[r2SCAN+rVV10] orthorhombic ClO₂Pa in #63: density ρ = 6.35 g/cm³, E_compound − E_competing phases = -28 meV atom⁻¹, cohesive energy = 6.88 eV/atom
[r2SCAN+rVV10] monoclinic Au₃KNa₂Se₃ in #11: density ρ = 6.63 g/cm³, E_compound − E_competing phases = 24 meV atom⁻¹, cohesive energy = 3.24 eV/atom
[r2SCAN+U] Mg2Co3O8 in P-1: density ρ = 4.66 g/cm³, E_compound − E_competing phases = 90 meV atom⁻¹
[DFT-LDA] cubic SbTl in #221: density ρ = 10.15 g/cm³, density of states at the Fermi level = 0.57 per eV per atom
[r2SCAN+rVV10] trigonal Br₂Ge in #164: density ρ = 4.43 g/cm³, cohesive energy = 2.89 eV/atom
[r²SCAN] orthorhombic CsF₂N₃P₂ in #31: density ρ = 3.32 g/cm³, E_compound − E_competing phases = 22 meV atom⁻¹, cohesive energy = 4.41 eV/atom
[r²SCAN] PbBiCu4FeS6 in Pmc21: density ρ = 6.09 g/cm³, E_compound − E_competing phases = 6 meV atom⁻¹, cohesive energy = 3.74 eV/atom [lab value: density 6.04 g/cm³ (miharaite, calculated from X-ray cell)]
[r²SCAN] monoclinic CrF₂ in #14: density ρ = 3.82 g/cm³, cohesive energy = 4.45 eV/atom [lab value: density 3.79 g/cm³ (monoclinic), cohesive energy 4.75 eV per atom (heats of formation)]
[r²SCAN] tetragonal NbO₄Sc in #119: density ρ = 4.25 g/cm³, E_compound − E_competing phases = 42 meV atom⁻¹, cohesive energy = 6.95 eV/atom
[r2SCAN+D4] rhombohedral Cl₃GeH₄P in #160: density ρ = 2.15 g/cm³, E_compound − E_competing phases = -1 meV atom⁻¹
[r2SCAN+rVV10] trigonal CrIMnTe in #164: density ρ = 5.56 g/cm³, E_compound − E_competing phases = 171 meV atom⁻¹, cohesive energy = 3.16 eV/atom
[r²SCAN] tetragonal CoFeTe₄Tl₂ in #121: density ρ = 7.10 g/cm³, E_compound − E_competing phases = 97 meV atom⁻¹, cohesive energy = 2.96 eV/atom
[GGA-PBE] orthorhombic AgTbZn in #62: density ρ = 8.67 g/cm³, E_compound − E_competing phases = 14 meV atom⁻¹, density of states at the Fermi level = 0.62 per eV per atom
[r2SCAN+rVV10] tetragonal ISTc in #119: density ρ = 6.10 g/cm³, cohesive energy = 4.12 eV/atom, density of states at the Fermi level = 0.143 per eV per atom
[r²SCAN] hexagonal MnO₂Rb in #190: density ρ = 3.31 g/cm³, cohesive energy = 4.24 eV/atom, density of states at the Fermi level = 0.18 per eV per atom
[r2SCAN+U] tetragonal FeMnO₂ in #122: density ρ = 4.64 g/cm³, E_compound − E_competing phases = 58 meV atom⁻¹
[r2SCAN+U] triclinic Fe₅Ge₃O₁₂ in #1: density ρ = 5.66 g/cm³, E_compound − E_competing phases = 32 meV atom⁻¹
[r2SCAN+U+rVV10] tetragonal Cl₅MnRb₂ in #123: density ρ = 2.84 g/cm³
[GGA-PBEsol] tetragonal BeC₄Na₂ in #122: density ρ = 1.45 g/cm³
[DFT-LDA] hexagonal BCLi in #187: density ρ = 2.25 g/cm³, density of states at the Fermi level = 0.048 per eV per atom
[GGA-PBE] monoclinic AsK₇Te₂ in #12: density ρ = 2.06 g/cm³, cohesive energy = 2.11 eV/atom
[GGA-PBE] α-quartz O₂Si in #152: density ρ = 2.49 g/cm³, E_compound − E_competing phases = 10 meV atom⁻¹, cohesive energy = 6.38 eV/atom [lab value: density 2.65 g/cm³ (α-quartz (low quartz)), cohesive energy 1857 kJ/mol (α-quartz, 298 K, atomisation enthalpy at 25 °C)]
[r2SCAN+rVV10] Bi6Cr2O15 in Ccc2: density ρ = 7.48 g/cm³, E_compound − E_competing phases = -34 meV atom⁻¹, cohesive energy = 4.45 eV/atom
[r²SCAN] BaNiO3-type BaSe₃Ti: density ρ = 5.34 g/cm³, E_compound − E_competing phases = 13 meV atom⁻¹, cohesive energy = 4.61 eV/atom, density of states at the Fermi level = 0.19 per eV per atom